DFT results

crystal & symmetry & theory & formation enthalpy [eV/atom] \\
\hline
Rb₃Ho₂ErO₆ & C2/m & r²SCAN & -3.00 \\